Formula, Space group, System, Theory, Ionization energy [eV], lab value
C2FSc3, P-3m1, "(11-20) surface plane, film thickness 8.3 Å", vdW-DF2, 3.04, -
ordered Bi2Se0.5Te2.5, P2/m, "2D sheet, N = 2 layers", HSE06, 5.30, -
ordered Mg0.5Zn0.5Te, R3m, "(11-20) surface plane, film thickness 4.4 Å", PBEsol, 5.69, -
zinc-blende GaAs, F-43m, "(110) surface, 10.2 Å film", HSE06@PBE, 5.28, "ionisation energy = 5.5 eV (zinc blende, single crystal, (110) face, cleaved in UHV)"
MgZn2Te3, P3m1, "(11-20) surface, 6.5 Å film", PBEsol, 5.37, -
GePbS3, -, 2D sheet, HSE06, 6.40, -
alpha-P2Zn, P43212, "(001) surface plane, film thickness 13.8 Å", PBE, 4.97, -
Al3NP2, P3m1, "(11-20) surface plane, film thickness 5.4 Å", PBE+D3(BJ), 5.50, -